Relaxed structures from a DFT study of an O vacancy near the interface of orthorhombic HfO2(100) on amorphous Al2O3

They can include metastable forms and reference structures, such as a clean host or a free molecule. Learned potentials proposed many of the starting structures, and made any amorphous part.

A periodic cell (Al54Hf50O180, charge +1, net moment 1 μB), relaxed in r2SCAN:
284
Lattice="11.2608 0 0 0.0512 11.2991 0 0 0 24.4026" pbc="T T T"
O 7.086 3.941 0.023
O 6.167 1.585 0.084
O 3.6 8.161 0.129
O 7.46 8.687 0.133
O 4.485 10.738 0.112
O 1.379 3.408 0.155
O 4.664 4.46 0.234
O 8.577 6.099 0.151
O 10.047 10.05 0.369
O 8.972 2.18 0.519
O 11.081 6.444 0.535
O 1.816 10.951 0.561
Hf 6.399 11.052 0.926
Hf 4.124 6.362 1.049
Hf 1.9 1.667 1.115
Hf 8.829 4.238 1.125
Hf 11.054 8.319 1.206
Hf 1.064 5.058 1.411
Hf 9.83 0.621 1.519
Hf 5.526 3.026 1.456
Hf 7.507 7.181 1.49
Hf 3.244 9.697 1.475
O 3.758 1.787 1.84
O 8.14 10.892 1.97
O 10.598 4.014 2.089
O 1.524 8.573 2.094
O 5.901 6.11 2.214
O 9.412 7.894 2.394
O 0.419 1.129 2.46
O 7.312 3.387 2.543
O 2.803 5.609 2.519
O 5.081 10.176 2.494
O 6.053 1.199 2.681
O 3.855 7.95 2.727
O 1.631 3.358 2.769
O 8.344 5.638 2.775
O 10.539 10.19 2.812
O 0.402 6.372 3.126
O 7.074 8.486 3.121
O 9.397 1.712 3.247
O 4.889 3.894 3.243
O 2.654 10.864 3.208
Hf 4.338 0.645 3.718
Hf 8.75 9.607 3.668
Hf 11.113 2.865 3.767
Hf 6.589 5.098 3.844
Hf 2.123 7.394 3.778
Hf 0.76 10.821 4.002
Hf 7.538 1.822 4.055
Hf 3.068 4.061 4.094
Hf 9.848 6.341 4.055
Hf 5.302 8.62 4.093
O 7.682 11.044 4.624
O 3.152 1.985 4.657
O 9.982 4.31 4.66
O 5.441 6.564 4.685
O 1.025 8.867 4.689
O 0.312 1.221 5.118
O 2.418 5.805 5.111
O 9.187 8.087 5.068
O 6.931 3.517 5.176
O 4.607 10.372 5.162
O 5.788 1.288 5.341
O 1.292 3.56 5.382
O 8.073 5.808 5.356
O 3.561 8.064 5.367
O 10.337 10.343 5.385
O 8.855 2.02 5.811
O 4.312 4.26 5.847
O 11.092 6.576 5.805
O 6.571 8.825 5.815
Hf 1.953 1.884 6.426
Hf 8.729 4.072 6.39
Hf 4.23 6.311 6.382
Hf 10.972 8.617 6.382
Hf 6.496 10.863 6.379
Hf 9.957 0.604 6.714
Hf 5.495 2.854 6.733
Hf 0.964 5.154 6.71
Hf 7.746 7.393 6.699
Hf 3.319 9.597 6.77
O 6.065 6.217 7.24
O 3.785 1.682 7.277
O 10.553 3.963 7.291
O 1.541 8.564 7.289
O 8.297 10.77 7.291
O 0.5 1.095 7.694
O 2.743 5.652 7.697
O 9.517 7.925 7.739
O 7.27 3.39 7.753
O 5.078 10.146 7.807
O 6.141 1.135 8.002
O 1.633 3.372 8.017
O 8.436 5.644 7.958
O 3.904 7.926 7.966
O 10.627 10.157 7.995
O 0.399 6.263 8.448
O 2.697 10.771 8.419
O 9.399 1.738 8.478
O 4.909 3.951 8.476
O 7.178 8.459 8.455
Hf 4.395 0.577 9.024
Hf 11.075 2.856 9.03
Hf 6.621 5.131 8.991
Hf 2.128 7.353 8.994
Hf 8.839 9.674 9.057
Hf 9.854 6.367 9.338
Hf 0.845 10.767 9.279
Hf 7.592 1.839 9.41
Hf 3.115 3.999 9.36
Hf 5.4 8.539 9.405
O 5.352 6.492 9.802
O 3.188 1.95 9.899
O 0.943 8.758 9.899
O 7.692 11.108 9.948
O 10.027 4.33 9.973
O 2.436 5.721 10.222
O 0.203 1.194 10.262
O 6.974 3.574 10.346
O 9.269 8.092 10.392
O 8.032 5.859 10.514
O 4.724 10.306 10.479
O 3.518 8.032 10.625
O 10.278 10.389 10.591
O 5.72 1.335 10.674
O 1.306 3.465 10.689
O 6.741 8.853 11.003
O 8.849 2.018 11.149
O 2.104 10.879 11.142
O 4.333 4.226 11.198
O 11.068 6.58 11.177
Hf 1.877 1.556 11.487
Hf 8.596 4.149 11.634
Hf 4.09 6.263 11.602
Hf 11.022 8.713 11.626
Hf 6.493 10.825 11.681
Hf 0.801 5.026 11.89
Hf 7.858 7.387 11.945
Hf 9.971 0.606 12.149
Hf 3.386 9.514 12.086
Hf 5.337 2.742 12.184
O 5.893 6.783 12.319
O 10.403 4.076 12.635
O 3.414 1.952 12.709
O 2.372 5.893 12.707
O 8.396 10.63 12.663
O 1.5 8.499 12.751
O 0.409 1.617 12.897
O 7.101 3.391 12.945
O 8.314 5.687 13.074
O 9.653 8.059 13.097
O 5.198 9.794 13.145
O 11.066 10.309 13.077
O 6.111 0.938 13.174
O 3.812 7.69 13.385
O 7.365 8.22 13.814
O 9.399 1.925 13.896
Al 10.936 2.942 13.928
O 1.372 3.851 13.865
Al 5.612 7.75 13.871
O 2.854 10.42 13.862
Al 2.11 7.135 14.015
Al 2.894 2.873 14.139
O 4.421 3.769 14.088
Al 8.647 9.479 14.054
Al 1.188 9.89 14.168
Al 7.901 2.714 14.344
O 0.325 6.333 14.414
Al 7.671 5.721 14.721
Al 10.16 7.332 14.709
Al 6.374 0.349 14.807
O 5.917 6.056 14.771
Al 4.195 9.932 14.976
Al 4.47 5.133 15.169
O 7.757 10.531 15.231
O 2.761 5.793 15.321
O 1.579 8.396 15.256
O 8.075 4.126 15.399
Al 0.981 4.934 15.373
O 10.006 9.028 15.368
O 6.949 1.832 15.48
O 2.346 2.107 15.523
O 5.237 8.499 15.454
O 10.78 3.838 15.564
O 0.764 10.957 15.602
O 8.906 6.58 15.709
O 4.993 0.003 15.774
Al 1.658 0.909 16.485
O 3.211 9.932 16.49
Al 9.351 3.976 16.641
Al 10.97 9.943 16.563
O 4.431 4.849 16.922
Al 2.206 8.619 16.918
Al 8.171 10.275 16.931
Al 6.084 8.117 16.964
Al 7.288 1.992 17.174
O 1.163 5.222 17.193
O 9.038 2.322 17.257
O 7.822 8.601 17.29
Al 2.92 5.647 17.446
O 6.622 6.434 17.394
O 9.77 10.867 17.429
Al 4.328 10.976 17.463
Al 8.527 6.868 17.634
O 7.252 0.3 17.734
O 0.47 1.402 17.724
O 3.097 7.369 17.734
O 2.793 0.668 17.838
O 0.724 9.16 17.787
O 6.411 3.198 17.946
Al 5.914 4.845 17.891
O 5.319 9.394 17.883
O 8.952 5.067 17.97
Al 10.072 1.205 18.187
O 10.289 7.15 18.222
Al 0.216 5.848 18.567
O 5.025 0.255 19.015
Al 1.64 1.111 19.149
O 3.098 5.35 19.271
Al 0.041 8.331 19.278
Al 6.873 0.103 19.452
O 1.212 6.997 19.464
Al 4.971 9.239 19.575
O 1.656 2.863 19.715
O 5.815 4.955 19.652
O 7.942 6.805 19.701
Al 3.049 7.243 19.728
O 10.138 2.115 19.751
O 10.801 4.745 19.762
O 4.962 7.494 19.846
O 3.193 9.201 19.811
Al 8.992 5.136 19.936
O 0.522 11.165 19.948
O 8.72 0.176 20.017
O 9.781 8.885 20.119
Al 3.035 3.889 20.212
O 4.42 2.834 20.276
O 8.073 3.699 20.301
Al 6.267 6.468 20.323
O 6.412 9.967 20.341
Al 4.426 1.088 20.434
O 6.756 1.623 20.358
Al 0.068 3.207 20.387
Al 6.23 3.378 20.406
O 2.738 0.581 20.513
Al 8.548 1.974 20.621
Al 10.207 10.569 20.643
Al 2.04 10.232 20.732
O 0.815 8.928 20.962
Al 8.858 7.685 21.119
O 9.266 5.984 21.556
O 3.02 7.167 21.793
O 2.517 4.288 21.917
O 4.99 0.314 21.959
O 7.712 8.699 22.044
O 0.206 2.757 22.096
O 6.38 6.254 22.061
Al 6.312 10.267 22.086
O 6.151 3.522 22.237
O 8.68 2.065 22.397
O 0.461 6.326 22.432
Al 0.278 8.085 22.391
O 2.755 10.089 22.418
O 10.258 10.55 22.396
Al 2.126 5.888 22.627
O 5.265 8.886 22.552
Al 3.564 8.539 22.798
Al 1.784 2.978 22.888
O 9.831 7.971 22.902
Al 3.641 0.153 23.104
Al 6.547 7.767 23.101
Al 7.192 2.487 23.317
Al 10.011 5.991 23.271
O 2.725 1.609 23.41
Al 10.139 2.467 23.396
Al 6.008 4.97 23.373
Al 8.817 9.562 23.389
O 7.407 10.855 23.386
O 10 4.218 23.77
O 0.826 8.902 23.823
Al 0.273 10.649 23.787
O 11.123 1.105 24.2
O 5.874 6.667 24.317
O 2.415 5.83 24.359

A periodic cell (Al54Hf50O180, charge +2), relaxed in r2SCAN:
284
Lattice="11.2608 0 0 0.0512 11.2991 0 0 0 24.4026" pbc="T T T"
O 7.081 3.938 0.015
O 6.167 1.582 0.078
O 8.566 6.101 0.143
O 3.583 8.164 0.146
O 7.434 8.698 0.142
O 4.47 10.744 0.126
O 1.371 3.405 0.158
O 4.658 4.457 0.23
O 10.032 10.048 0.36
O 8.975 2.188 0.523
O 11.075 6.439 0.546
O 1.807 10.95 0.567
Hf 6.393 11.041 0.903
Hf 4.115 6.35 1.043
Hf 1.903 1.664 1.11
Hf 8.828 4.241 1.113
Hf 11.041 8.317 1.206
Hf 5.532 3.024 1.447
Hf 1.057 5.053 1.405
Hf 9.808 0.62 1.487
Hf 7.489 7.175 1.476
Hf 3.233 9.701 1.485
O 3.758 1.801 1.853
O 8.12 10.894 1.97
O 10.593 4.015 2.111
O 5.89 6.098 2.21
O 1.484 8.64 2.153
O 0.39 1.127 2.427
O 9.388 7.888 2.384
O 7.321 3.378 2.539
O 2.789 5.607 2.517
O 5.067 10.175 2.52
O 6.053 1.201 2.678
O 3.825 7.952 2.747
O 1.621 3.34 2.777
O 8.339 5.634 2.768
O 10.496 10.164 2.779
O 0.396 6.42 3.122
O 7.051 8.474 3.124
O 4.894 3.889 3.243
O 2.647 10.913 3.207
O 9.406 1.685 3.255
Hf 4.338 0.66 3.712
Hf 8.711 9.6 3.65
Hf 11.102 2.852 3.765
Hf 6.596 5.09 3.835
Hf 2.113 7.403 3.8
Hf 0.722 10.801 3.9
Hf 7.538 1.815 4.043
Hf 9.836 6.347 4.04
Hf 3.07 4.053 4.074
Hf 5.285 8.617 4.101
O 7.671 11.037 4.631
O 3.16 1.981 4.694
O 10.004 4.327 4.662
O 5.461 6.553 4.682
O 1.169 8.99 4.781
O 0.475 1.147 5.117
O 2.427 5.792 5.096
O 9.192 8.097 5.066
O 6.946 3.507 5.174
O 4.53 10.377 5.207
O 5.797 1.277 5.344
O 1.275 3.585 5.383
O 8.088 5.809 5.354
O 3.59 8.008 5.386
O 10.349 10.353 5.36
O 8.92 2.032 5.784
O 4.309 4.237 5.84
O 11.136 6.63 5.773
O 6.552 8.829 5.821
Hf 8.743 4.076 6.387
Hf 4.257 6.254 6.378
Hf 10.976 8.636 6.383
Hf 6.498 10.859 6.388
Hf 1.955 1.998 6.465
Hf 9.966 0.6 6.713
Hf 5.512 2.848 6.733
Hf 0.961 5.194 6.707
Hf 7.754 7.395 6.698
Hf 3.387 9.467 6.834
O 6.086 6.207 7.235
O 3.785 1.708 7.28
O 10.564 3.984 7.292
O 1.556 8.55 7.314
O 8.305 10.779 7.289
O 0.514 1.118 7.667
O 7.288 3.38 7.748
O 2.74 5.667 7.688
O 9.533 7.932 7.732
O 5.105 10.121 7.848
O 6.135 1.132 8.002
O 1.638 3.405 8.02
O 8.448 5.65 7.954
O 3.938 7.894 7.989
O 10.646 10.165 7.982
O 2.671 10.813 8.271
O 0.399 6.268 8.449
O 9.409 1.737 8.47
O 4.921 3.965 8.463
O 7.199 8.449 8.457
Hf 4.4 0.574 9.02
Hf 11.071 2.867 9.036
Hf 6.64 5.128 8.994
Hf 2.124 7.334 9.019
Hf 8.852 9.677 9.063
Hf 9.856 6.369 9.347
Hf 0.861 10.77 9.276
Hf 7.603 1.834 9.415
Hf 3.14 3.991 9.377
Hf 5.439 8.528 9.441
O 5.371 6.482 9.808
O 3.19 1.945 9.889
O 0.957 8.767 9.899
O 7.694 11.103 9.945
O 10.031 4.332 9.976
O 0.218 1.196 10.239
O 2.447 5.708 10.225
O 6.987 3.572 10.339
O 9.276 8.095 10.393
O 8.044 5.859 10.518
O 4.724 10.303 10.474
O 3.529 8.022 10.626
O 10.288 10.394 10.581
O 5.721 1.334 10.673
O 1.311 3.462 10.692
O 6.759 8.856 11.011
O 8.859 2.013 11.141
O 2.129 10.881 11.093
O 4.344 4.216 11.194
O 11.084 6.581 11.171
Hf 1.874 1.555 11.486
Hf 8.596 4.145 11.642
Hf 4.099 6.257 11.612
Hf 11.027 8.715 11.629
Hf 6.491 10.828 11.689
Hf 0.803 5.021 11.901
Hf 7.871 7.382 11.958
Hf 3.389 9.507 12.088
Hf 9.964 0.603 12.162
Hf 5.335 2.734 12.201
O 5.9 6.788 12.318
O 10.402 4.071 12.637
O 3.411 1.947 12.707
O 2.38 5.887 12.706
O 1.507 8.497 12.743
O 8.398 10.628 12.668
O 0.407 1.614 12.89
O 7.107 3.381 12.945
O 8.313 5.682 13.079
O 9.658 8.058 13.096
O 5.199 9.789 13.131
O 11.078 10.31 13.066
O 6.107 0.934 13.18
O 3.815 7.686 13.38
O 7.367 8.217 13.82
O 9.399 1.92 13.896
Al 10.938 2.938 13.933
O 1.37 3.848 13.861
Al 5.613 7.748 13.875
O 2.854 10.421 13.854
Al 2.114 7.129 14.017
Al 2.891 2.87 14.14
O 4.422 3.764 14.083
Al 8.642 9.478 14.066
Al 1.19 9.889 14.174
Al 7.904 2.715 14.354
O 0.328 6.328 14.406
Al 7.671 5.723 14.731
Al 10.167 7.333 14.713
Al 6.371 0.354 14.819
O 5.915 6.053 14.767
Al 4.188 9.933 14.983
Al 4.47 5.128 15.17
O 7.752 10.533 15.236
O 2.761 5.788 15.315
O 1.581 8.394 15.251
O 8.076 4.128 15.404
Al 0.981 4.932 15.376
O 10.008 9.033 15.362
O 6.943 1.839 15.487
O 2.337 2.106 15.521
O 5.233 8.502 15.45
O 10.78 3.836 15.564
O 0.761 10.958 15.6
O 8.91 6.583 15.709
O 4.984 0.006 15.774
Al 1.655 0.909 16.49
O 3.201 9.937 16.491
Al 9.353 3.976 16.646
Al 10.964 9.948 16.566
O 4.428 4.844 16.921
Al 2.2 8.619 16.919
Al 8.161 10.278 16.939
Al 6.078 8.116 16.964
Al 7.283 1.996 17.183
O 1.162 5.225 17.192
O 9.033 2.323 17.261
O 7.817 8.602 17.289
Al 2.92 5.646 17.449
O 6.619 6.433 17.386
O 9.762 10.869 17.43
Al 4.321 10.977 17.467
Al 8.524 6.87 17.635
O 7.239 0.303 17.737
O 0.465 1.399 17.726
O 3.096 7.369 17.731
O 2.792 0.674 17.843
O 0.718 9.159 17.784
Al 5.911 4.846 17.89
O 5.312 9.395 17.878
O 6.405 3.195 17.967
O 8.944 5.067 17.97
Al 10.067 1.205 18.192
O 10.285 7.149 18.224
Al 0.216 5.85 18.568
O 5.015 0.236 19.029
Al 1.636 1.113 19.153
O 3.094 5.353 19.272
Al 11.297 8.331 19.277
Al 6.87 0.1 19.457
O 1.21 7.001 19.465
O 5.805 4.961 19.649
Al 4.964 9.252 19.571
O 1.652 2.865 19.715
O 7.933 6.807 19.697
Al 3.047 7.248 19.725
O 10.135 2.117 19.755
O 10.796 4.748 19.761
O 4.955 7.504 19.847
O 3.185 9.206 19.812
Al 8.986 5.135 19.931
O 0.518 11.163 19.948
O 8.717 0.178 20.013
O 9.775 8.883 20.119
Al 3.033 3.89 20.209
O 4.415 2.832 20.267
O 8.067 3.698 20.298
Al 6.257 6.473 20.319
O 6.414 9.961 20.343
Al 4.418 1.088 20.438
O 6.75 1.619 20.364
Al 0.065 3.211 20.385
Al 6.223 3.377 20.384
O 2.729 0.585 20.524
Al 8.544 1.976 20.619
Al 10.202 10.567 20.638
Al 2.031 10.232 20.734
O 0.808 8.928 20.968
Al 8.847 7.684 21.109
O 9.258 5.985 21.552
O 3.015 7.17 21.802
O 2.517 4.286 21.918
O 4.984 0.314 21.966
O 0.203 2.764 22.096
O 6.369 6.258 22.059
O 7.707 8.694 22.05
Al 6.304 10.266 22.083
O 6.138 3.527 22.225
O 8.672 2.068 22.398
O 0.454 6.324 22.437
Al 0.272 8.083 22.393
O 2.74 10.09 22.427
O 10.25 10.54 22.391
Al 2.119 5.886 22.622
O 5.253 8.894 22.565
Al 3.552 8.54 22.807
Al 1.781 2.979 22.886
O 9.827 7.966 22.914
Al 3.632 0.152 23.104
Al 6.533 7.769 23.098
Al 7.172 2.49 23.294
Al 10.003 5.993 23.26
O 2.722 1.61 23.422
Al 10.137 2.47 23.386
Al 6 4.97 23.36
Al 8.812 9.557 23.379
O 7.401 10.856 23.382
O 10.002 4.221 23.773
O 0.819 8.895 23.835
Al 0.265 10.644 23.778
O 11.113 1.098 24.182
O 5.863 6.667 24.315
O 2.406 5.826 24.359

A periodic cell (Al54Hf50O180), relaxed in r2SCAN:
284
Lattice="11.2608 0 0 0.0512 11.2991 0 0 0 24.4026" pbc="T T T"
O 7.089 3.947 0.032
O 6.172 1.585 0.094
O 3.608 8.157 0.114
O 7.47 8.686 0.13
O 4.495 10.733 0.098
O 1.383 3.412 0.155
O 4.666 4.463 0.236
O 8.584 6.102 0.159
O 10.049 10.054 0.371
O 8.96 2.177 0.509
O 11.085 6.46 0.533
O 1.823 10.957 0.546
Hf 6.403 11.056 0.946
Hf 1.897 1.671 1.122
Hf 8.827 4.238 1.139
Hf 4.128 6.368 1.054
Hf 11.059 8.335 1.219
Hf 1.065 5.066 1.416
Hf 9.845 0.621 1.548
Hf 5.515 3.023 1.464
Hf 7.519 7.191 1.505
Hf 3.252 9.694 1.465
O 3.757 1.787 1.824
O 8.149 10.898 1.974
O 10.601 4.018 2.08
O 1.545 8.546 2.071
O 5.906 6.127 2.219
O 9.426 7.896 2.405
O 0.435 1.141 2.482
O 7.301 3.391 2.546
O 2.806 5.618 2.521
O 5.091 10.17 2.47
O 6.042 1.197 2.689
O 3.868 7.951 2.714
O 1.636 3.374 2.762
O 8.343 5.638 2.781
O 10.561 10.207 2.829
O 0.405 6.348 3.13
O 7.092 8.496 3.124
O 9.385 1.734 3.238
O 4.88 3.906 3.238
O 2.66 10.849 3.177
Hf 4.328 0.63 3.73
Hf 8.789 9.618 3.692
Hf 11.124 2.872 3.771
Hf 6.58 5.099 3.849
Hf 2.128 7.39 3.773
Hf 7.533 1.818 4.063
Hf 3.063 4.068 4.11
Hf 9.855 6.332 4.069
Hf 5.316 8.613 4.086
Hf 0.821 10.831 4.084
O 3.153 2 4.625
O 0.964 8.813 4.65
O 7.678 11.047 4.62
O 9.965 4.299 4.661
O 5.429 6.567 4.69
O 0.213 1.249 5.118
O 2.408 5.809 5.122
O 9.182 8.07 5.072
O 4.646 10.356 5.123
O 6.916 3.516 5.175
O 5.773 1.287 5.347
O 1.292 3.533 5.379
O 8.059 5.8 5.36
O 3.541 8.089 5.354
O 10.297 10.326 5.385
O 8.814 2.011 5.826
O 4.316 4.275 5.849
O 11.073 6.547 5.821
O 6.578 8.816 5.815
Hf 1.956 1.761 6.381
Hf 8.714 4.064 6.391
Hf 4.211 6.345 6.39
Hf 10.971 8.611 6.376
Hf 6.484 10.856 6.377
Hf 9.951 0.601 6.708
Hf 5.478 2.858 6.731
Hf 0.963 5.117 6.714
Hf 7.74 7.388 6.699
Hf 3.231 9.686 6.699
O 6.053 6.22 7.246
O 3.778 1.675 7.274
O 10.532 3.954 7.294
O 1.534 8.547 7.276
O 8.284 10.762 7.293
O 0.473 1.103 7.716
O 2.74 5.637 7.699
O 9.507 7.921 7.741
O 7.253 3.393 7.756
O 5.037 10.16 7.771
O 6.136 1.131 8.005
O 1.609 3.374 8.038
O 8.424 5.64 7.963
O 3.892 7.916 7.967
O 10.615 10.152 7.994
O 0.395 6.255 8.449
O 9.381 1.735 8.48
O 4.897 3.943 8.485
O 7.16 8.466 8.452
O 2.686 10.762 8.454
Hf 4.383 0.572 9.014
Hf 11.072 2.847 9.024
Hf 6.604 5.13 8.991
Hf 2.126 7.356 8.977
Hf 8.826 9.67 9.047
Hf 3.09 3.998 9.347
Hf 9.852 6.361 9.33
Hf 0.829 10.771 9.273
Hf 7.58 1.838 9.404
Hf 5.366 8.54 9.373
O 5.343 6.492 9.808
O 3.179 1.945 9.901
O 0.934 8.757 9.893
O 7.687 11.107 9.949
O 10.022 4.329 9.978
O 2.426 5.722 10.223
O 0.186 1.19 10.283
O 6.96 3.571 10.353
O 9.261 8.087 10.389
O 8.022 5.855 10.515
O 4.719 10.302 10.472
O 3.507 8.033 10.628
O 10.268 10.384 10.59
O 5.711 1.329 10.672
O 1.302 3.46 10.7
O 6.726 8.848 11.002
O 8.838 2.019 11.155
O 4.325 4.227 11.207
O 11.06 6.58 11.179
O 2.093 10.874 11.157
Hf 1.878 1.554 11.487
Hf 8.593 4.148 11.628
Hf 4.084 6.26 11.597
Hf 11.016 8.71 11.616
Hf 6.491 10.818 11.67
Hf 0.798 5.027 11.884
Hf 7.845 7.388 11.934
Hf 9.974 0.608 12.135
Hf 3.381 9.515 12.08
Hf 5.338 2.741 12.167
O 5.886 6.775 12.325
O 10.401 4.077 12.639
O 3.415 1.951 12.711
O 2.365 5.893 12.711
O 8.393 10.629 12.656
O 1.492 8.498 12.753
O 0.409 1.614 12.903
O 7.095 3.396 12.947
O 8.315 5.688 13.074
O 9.646 8.058 13.092
O 11.056 10.306 13.076
O 6.112 0.935 13.167
O 5.192 9.793 13.153
O 3.807 7.69 13.39
O 7.36 8.22 13.811
O 9.399 1.925 13.898
Al 10.934 2.939 13.927
O 1.371 3.85 13.872
Al 5.609 7.749 13.87
O 2.849 10.417 13.863
Al 2.106 7.136 14.013
Al 8.647 9.478 14.041
Al 2.893 2.87 14.14
O 4.417 3.767 14.098
Al 1.183 9.887 14.16
Al 7.899 2.71 14.337
O 0.319 6.333 14.421
Al 7.668 5.712 14.717
Al 10.148 7.326 14.701
Al 6.373 0.343 14.795
O 5.917 6.053 14.779
Al 4.195 9.929 14.968
Al 4.467 5.132 15.171
O 7.756 10.525 15.225
O 2.758 5.794 15.328
O 1.576 8.396 15.258
O 8.077 4.119 15.401
Al 0.977 4.932 15.373
O 10.001 9.021 15.366
O 6.953 1.823 15.474
O 2.344 2.101 15.524
O 5.236 8.495 15.457
O 10.779 3.833 15.569
O 0.76 10.952 15.599
O 8.898 6.577 15.709
O 4.995 -0.001 15.77
Al 1.65 0.905 16.484
O 3.213 9.93 16.488
Al 9.35 3.965 16.645
Al 10.968 9.934 16.558
O 4.428 4.851 16.926
Al 2.206 8.62 16.915
Al 8.17 10.269 16.922
Al 6.082 8.113 16.965
Al 7.289 1.986 17.166
O 1.161 5.221 17.195
O 9.037 2.313 17.269
O 7.82 8.597 17.29
Al 2.917 5.649 17.442
O 6.62 6.431 17.404
O 9.768 10.857 17.423
Al 4.328 10.975 17.459
Al 8.527 6.864 17.63
O 7.248 0.294 17.725
O 0.461 1.392 17.726
O 3.097 7.37 17.735
O 2.789 0.666 17.835
O 0.725 9.16 17.786
O 6.412 3.198 17.925
Al 5.911 4.841 17.894
O 5.32 9.394 17.885
O 8.961 5.064 17.97
Al 10.063 1.188 18.207
O 10.288 7.153 18.221
Al 0.213 5.85 18.565
O 5.026 0.263 19.01
Al 1.637 1.111 19.145
O 3.1 5.351 19.27
Al 0.041 8.332 19.277
Al 6.875 0.108 19.444
O 1.212 6.999 19.46
Al 4.978 9.237 19.578
O 1.66 2.865 19.712
O 5.817 4.947 19.657
O 7.948 6.801 19.705
Al 3.051 7.242 19.729
O 10.148 2.128 19.757
O 10.806 4.752 19.769
O 4.968 7.491 19.844
O 3.198 9.2 19.811
Al 8.997 5.141 19.944
O 0.522 11.164 19.945
O 8.741 0.189 19.983
O 9.781 8.887 20.119
Al 3.039 3.891 20.213
O 4.424 2.834 20.286
O 8.075 3.705 20.303
Al 6.272 6.463 20.325
O 6.419 9.975 20.338
Al 4.422 1.087 20.432
O 6.769 1.625 20.352
Al 0.077 3.215 20.395
Al 6.235 3.378 20.431
O 2.736 0.581 20.504
Al 8.557 1.984 20.62
Al 10.211 10.569 20.644
Al 2.042 10.231 20.73
O 0.815 8.93 20.96
Al 8.864 7.686 21.129
O 9.27 5.984 21.563
O 3.022 7.167 21.784
O 2.519 4.293 21.914
O 4.988 0.312 21.952
O 7.712 8.699 22.042
O 0.213 2.762 22.101
O 6.383 6.249 22.062
Al 6.313 10.269 22.089
O 6.168 3.512 22.253
O 8.693 2.065 22.392
O 0.465 6.33 22.431
Al 0.281 8.088 22.394
O 2.762 10.088 22.409
O 10.259 10.562 22.395
O 5.27 8.881 22.539
Al 2.128 5.892 22.63
Al 3.571 8.539 22.791
Al 1.79 2.984 22.893
O 9.832 7.978 22.892
Al 3.642 0.155 23.106
Al 6.552 7.765 23.105
Al 7.223 2.483 23.349
Al 10.015 5.994 23.285
O 2.731 1.613 23.398
Al 10.143 2.47 23.406
Al 6.013 4.967 23.384
Al 8.815 9.568 23.395
O 7.41 10.857 23.382
O 10.001 4.22 23.773
O 0.826 8.912 23.82
Al 0.274 10.657 23.794
O 11.127 1.113 24.213
O 5.88 6.666 24.317
O 2.42 5.832 24.359
